PBEsol ΔSCF on r²SCAN geometries gives a substitutional Au impurity at the Hf site in ordered Hf0.5Zr0.5O2 [Pc] (polar orthorhombic phase, Hf and Zr in alternate (001) planes, charge -1, atom: Au with 4 O at 2.00 to 2.08 Å, part of the defect) (remark: such values missed their lab check, which had only other elements; the frozen core may make Au's shifts too large) a core-level Au 4f binding-energy shift (relative to Au on Hf's site at charge -3) of 2.14 eV.
PBEsol ΔSCF on r²SCAN geometries predicts that interstitial Au in monoclinic HfO2 [P21/c] (charge +3, atom: Au with 4 O at 1.98 to 1.99 Å and 2 Hf at 2.64 Å, part of the defect) (remark: such values missed their lab check, which had only other elements; the frozen core may make Au's shifts too large; less sure, as charge may have moved towards the hole) has a core-level Au 4f binding-energy shift (relative to Au on Hf's site at charge -3) of 4.33 eV.
r²SCAN ΔSCF gives Au at an interstitial site in alpha-quartz SiO2 (charge +1, atom: Au with 2 O at 2.07 Å, part of the defect) (remark: such values missed their lab check, which had only other elements; the frozen core may make Au's shifts too large) a core-level Au 4f binding-energy shift (relative to Au on Si's site at charge -3) of 5.35 eV, an initial-state part of the Au 4f shift (relative to Au on Si's site at charge -3) of 4.95 eV and a final-state (screening) part of the Au 4f shift (relative to Au on Si's site at charge -3) of 0.40 eV.